Simulation summary

Sc4Ra3O9 (#166) by r²SCAN → net moment 0.0 μB/atom
MnTi3 (#225) by optB86b-vdW (remark: the magnetic order is undecided) → net moment 0.4 μB/atom
LiNbO3-type ZnSnO3 (R3c) by r²SCAN → hydrostatic piezoelectric coefficient 3.83 pC/N, least principal strain coefficient in a field along the polar axis 0.4 pC/N, largest piezoelectric shear coefficient 5.9 pC/N, largest coupling of a shear thickness vibration 2.4 %
MoWV2 (#216) by r2SCAN, from the optical spectrum → plasma energy of the free electrons 7.23 eV